Computed values

r²SCAN + spin-orbit coupling predicts that conduction electrons in monoclinic InMgF3 in C2/m, No. 12 has a Seebeck coefficient α for a doping density of 1e+18/cm³ at 900 K of -728 uV/K, a Seebeck coefficient α for a doping density of 1e+19/cm³ at 900 K of -530 uV/K, a Seebeck coefficient α for a doping density of 1e+20/cm³ at 900 K of -333 uV/K and a Seebeck coefficient α for a doping density of 1e+21/cm³ at 900 K of -146 uV/K.

HSE06 + spin-orbit coupling gives free holes in huntite-type YSc3B4O12 a Seebeck coefficient α for a doping density of 1e+18/cm³ at 900 K of 811 uV/K, a Seebeck coefficient α for a doping density of 1e+19/cm³ at 900 K of 613 uV/K, a Seebeck coefficient α for a doping density of 1e+20/cm³ at 900 K of 415 uV/K and a Seebeck coefficient α for a doping density of 1e+21/cm³ at 900 K of 220 uV/K.

HSE06 + spin-orbit coupling predicts that free holes in tetragonal ZrBaN2 in P4/nmm, No. 129 has a Seebeck coefficient α for a doping density of 1e+18/cm³ at 900 K of 741 uV/K, a Seebeck coefficient α for a doping density of 1e+19/cm³ at 900 K of 544 uV/K, a Seebeck coefficient α for a doping density of 1e+20/cm³ at 900 K of 352 uV/K and a Seebeck coefficient α for a doping density of 1e+21/cm³ at 900 K of 183 uV/K.

r²SCAN + spin-orbit coupling predicts that electrons in Nb2PdSe2S4 in C2/m (remark: The undoped crystal's own electrons and holes change the coefficient by 10 μV/K or more up to 10²¹ per cm³ at 300 K, up to 10²¹ at 600 K and up to 10²¹ at 900 K, and the second set's often at heavier doping and lower temperature too. Those values hang on the overlap, and on giving electrons and holes the same relaxation time. r2SCAN can close a real gap) has a Seebeck coefficient α for a doping density of 1e+18/cm³ at 900 K of -17 uV/K, a Seebeck coefficient α for a doping density of 1e+19/cm³ at 900 K of -17 uV/K, a Seebeck coefficient α for a doping density of 1e+20/cm³ at 900 K of -16 uV/K and a Seebeck coefficient α for a doping density of 1e+21/cm³ at 900 K of -8 uV/K.

HSE06 + spin-orbit coupling predicts that electrons in CaGe4O9 in C2 has a Seebeck coefficient α for a doping density of 1e+18/cm³ at 900 K of -507 uV/K, a Seebeck coefficient α for a doping density of 1e+19/cm³ at 900 K of -311 uV/K and a Seebeck coefficient α for a doping density of 1e+20/cm³ at 900 K of -135 uV/K.

r²SCAN + spin-orbit coupling predicts that free holes in monoclinic HfYF7 in P21, No. 4 (remark: The holes are so heavy that they may hop rather than move in bands, which the calculation assumes) has a Seebeck coefficient α for a doping density of 1e+18/cm³ at 900 K of 846 uV/K, a Seebeck coefficient α for a doping density of 1e+19/cm³ at 900 K of 648 uV/K, a Seebeck coefficient α for a doping density of 1e+20/cm³ at 900 K of 450 uV/K and a Seebeck coefficient α for a doping density of 1e+21/cm³ at 900 K of 253 uV/K.

HSE06 + spin-orbit coupling gives free holes in monoclinic Nb2SrO6 in P21/c, No. 14 (remark: The holes are so heavy that they may hop rather than move in bands, which the calculation assumes) a Seebeck coefficient α for a doping density of 1e+18/cm³ at 900 K of 853 uV/K, a Seebeck coefficient α for a doping density of 1e+19/cm³ at 900 K of 655 uV/K, a Seebeck coefficient α for a doping density of 1e+20/cm³ at 900 K of 456 uV/K and a Seebeck coefficient α for a doping density of 1e+21/cm³ at 900 K of 257 uV/K.

HSE06 + spin-orbit coupling predicts that conduction electrons in monoclinic La2N2S in C2/c, No. 15 has a Seebeck coefficient α for a doping density of 1e+18/cm³ at 900 K of -721 uV/K, a Seebeck coefficient α for a doping density of 1e+19/cm³ at 900 K of -543 uV/K, a Seebeck coefficient α for a doping density of 1e+20/cm³ at 900 K of -348 uV/K and a Seebeck coefficient α for a doping density of 1e+21/cm³ at 900 K of -163 uV/K.

HSE06 + spin-orbit coupling predicts that conduction electrons in orthorhombic NbBiO4 in Cmc21, No. 36 has a Seebeck coefficient α for a doping density of 1e+18/cm³ at 900 K of -645 uV/K, a Seebeck coefficient α for a doping density of 1e+19/cm³ at 900 K of -447 uV/K, a Seebeck coefficient α for a doping density of 1e+20/cm³ at 900 K of -256 uV/K and a Seebeck coefficient α for a doping density of 1e+21/cm³ at 900 K of -113 uV/K.

r²SCAN + spin-orbit coupling predicts that free holes in triclinic Sr2Sc2B4O11 in P-1, No. 2 has a Seebeck coefficient α for a doping density of 1e+18/cm³ at 900 K of 790 uV/K, a Seebeck coefficient α for a doping density of 1e+19/cm³ at 900 K of 592 uV/K, a Seebeck coefficient α for a doping density of 1e+20/cm³ at 900 K of 394 uV/K and a Seebeck coefficient α for a doping density of 1e+21/cm³ at 900 K of 198 uV/K.

r²SCAN + spin-orbit coupling predicts that electrons in SrAs in P-62m (remark: The undoped crystal's own electrons and holes change the coefficient by 10 μV/K or more up to 10¹⁹ per cm³ at 600 K and up to 10¹⁹ at 900 K, and the second set's often at heavier doping and lower temperature too. Those values hang on the gap, and on giving electrons and holes the same relaxation time. r2SCAN usually makes a gap too narrow. HSE06 gives these bands a gap of 0.55 eV) has a Seebeck coefficient α for a doping density of 1e+18/cm³ at 900 K of -181 uV/K, a Seebeck coefficient α for a doping density of 1e+19/cm³ at 900 K of -234 uV/K, a Seebeck coefficient α for a doping density of 1e+20/cm³ at 900 K of -209 uV/K and a Seebeck coefficient α for a doping density of 1e+21/cm³ at 900 K of -95 uV/K.

HSE06 + spin-orbit coupling predicts that conduction electrons in tetragonal Ba4RbSb3O in I4/mcm, No. 140 has a Seebeck coefficient α for a doping density of 1e+18/cm³ at 900 K of -753 uV/K, a Seebeck coefficient α for a doping density of 1e+19/cm³ at 900 K of -557 uV/K, a Seebeck coefficient α for a doping density of 1e+20/cm³ at 900 K of -357 uV/K and a Seebeck coefficient α for a doping density of 1e+21/cm³ at 900 K of -150 uV/K.

HSE06 + spin-orbit coupling gives conduction electrons in dittmarite-type KMgPO4·H2O a Seebeck coefficient α for a doping density of 1e+18/cm³ at 900 K of -541 uV/K, a Seebeck coefficient α for a doping density of 1e+19/cm³ at 900 K of -344 uV/K and a Seebeck coefficient α for a doping density of 1e+20/cm³ at 900 K of -161 uV/K.

HSE06 + spin-orbit coupling gives free holes in gray tin (Sn) a Seebeck coefficient α for a doping density of 1e+18/cm³ at 900 K of -117 uV/K, a Seebeck coefficient α for a doping density of 1e+19/cm³ at 900 K of -82 uV/K and a Seebeck coefficient α for a doping density of 1e+20/cm³ at 900 K of 121 uV/K.

r²SCAN + spin-orbit coupling predicts that holes in BaGaAlSe4 in P4/nbm has a Seebeck coefficient α for a doping density of 1e+18/cm³ at 900 K of 709 uV/K, a Seebeck coefficient α for a doping density of 1e+19/cm³ at 900 K of 511 uV/K, a Seebeck coefficient α for a doping density of 1e+20/cm³ at 900 K of 315 uV/K and a Seebeck coefficient α for a doping density of 1e+21/cm³ at 900 K of 130 uV/K.

HSE06 + spin-orbit coupling predicts that free holes in tetragonal BeZnS2 in P-4m2, No. 115 has a Seebeck coefficient α for a doping density of 1e+18/cm³ at 900 K of 702 uV/K, a Seebeck coefficient α for a doping density of 1e+19/cm³ at 900 K of 504 uV/K, a Seebeck coefficient α for a doping density of 1e+20/cm³ at 900 K of 311 uV/K and a Seebeck coefficient α for a doping density of 1e+21/cm³ at 900 K of 150 uV/K.

r²SCAN + spin-orbit coupling gives free holes in monoclinic ZnAg2SiS4 in Pc, No. 7 a Seebeck coefficient α for a doping density of 1e+18/cm³ at 900 K of 780 uV/K, a Seebeck coefficient α for a doping density of 1e+19/cm³ at 900 K of 582 uV/K, a Seebeck coefficient α for a doping density of 1e+20/cm³ at 900 K of 387 uV/K and a Seebeck coefficient α for a doping density of 1e+21/cm³ at 900 K of 207 uV/K.

r²SCAN + spin-orbit coupling predicts that electrons in C2H2N8O3Pb in C2/c has a Seebeck coefficient α for a doping density of 1e+18/cm³ at 900 K of -758 uV/K, a Seebeck coefficient α for a doping density of 1e+19/cm³ at 900 K of -559 uV/K, a Seebeck coefficient α for a doping density of 1e+20/cm³ at 900 K of -361 uV/K and a Seebeck coefficient α for a doping density of 1e+21/cm³ at 900 K of -164 uV/K.

r²SCAN + spin-orbit coupling gives free holes in hexagonal Al5C3N in P63/mmc, No. 194 a Seebeck coefficient α for a doping density of 1e+18/cm³ at 900 K of 786 uV/K, a Seebeck coefficient α for a doping density of 1e+19/cm³ at 900 K of 588 uV/K, a Seebeck coefficient α for a doping density of 1e+20/cm³ at 900 K of 391 uV/K and a Seebeck coefficient α for a doping density of 1e+21/cm³ at 900 K of 201 uV/K.

r²SCAN + spin-orbit coupling predicts that free holes in orthorhombic CdHg2SeS2 in Cmc21, No. 36 (remark: The undoped crystal's own electrons and holes change the coefficient by 10 μV/K or more up to 10¹⁹ per cm³ at 600 K and up to 10²⁰ at 900 K, and the second set's often at heavier doping and lower temperature too. Those values, of which some even have their sign reversed, hang on the gap, and on giving electrons and holes the same relaxation time. r2SCAN usually makes a gap too narrow. HSE06 gives these bands a gap of 0.79 eV) has a Seebeck coefficient α for a doping density of 1e+18/cm³ at 900 K of -128 uV/K, a Seebeck coefficient α for a doping density of 1e+19/cm³ at 900 K of 66 uV/K, a Seebeck coefficient α for a doping density of 1e+20/cm³ at 900 K of 307 uV/K and a Seebeck coefficient α for a doping density of 1e+21/cm³ at 900 K of 142 uV/K.

r²SCAN + spin-orbit coupling gives conduction electrons in orthorhombic LiSi2N3 in Cmc21, No. 36 a Seebeck coefficient α for a doping density of 1e+18/cm³ at 900 K of -775 uV/K, a Seebeck coefficient α for a doping density of 1e+19/cm³ at 900 K of -577 uV/K, a Seebeck coefficient α for a doping density of 1e+20/cm³ at 900 K of -382 uV/K and a Seebeck coefficient α for a doping density of 1e+21/cm³ at 900 K of -201 uV/K.

HSE06 + spin-orbit coupling predicts that conduction electrons in orthorhombic NbInBa4O8 in Cmmm, No. 65 has a Seebeck coefficient α for a doping density of 1e+18/cm³ at 900 K of -715 uV/K, a Seebeck coefficient α for a doping density of 1e+19/cm³ at 900 K of -517 uV/K, a Seebeck coefficient α for a doping density of 1e+20/cm³ at 900 K of -323 uV/K and a Seebeck coefficient α for a doping density of 1e+21/cm³ at 900 K of -154 uV/K.

r²SCAN + spin-orbit coupling predicts that conduction electrons in tetragonal Sc2Ba3O5F2 in I4/mmm, No. 139 has a Seebeck coefficient α for a doping density of 1e+18/cm³ at 900 K of -745 uV/K, a Seebeck coefficient α for a doping density of 1e+19/cm³ at 900 K of -547 uV/K, a Seebeck coefficient α for a doping density of 1e+20/cm³ at 900 K of -353 uV/K and a Seebeck coefficient α for a doping density of 1e+21/cm³ at 900 K of -181 uV/K.

HSE06 + spin-orbit coupling gives free holes in tetragonal In3Rh in P42/mnm, No. 136 a Seebeck coefficient α for a doping density of 1e+18/cm³ at 900 K of -10 uV/K, a Seebeck coefficient α for a doping density of 1e+19/cm³ at 900 K of -10 uV/K, a Seebeck coefficient α for a doping density of 1e+20/cm³ at 900 K of -10 uV/K and a Seebeck coefficient α for a doping density of 1e+21/cm³ at 900 K of -15 uV/K.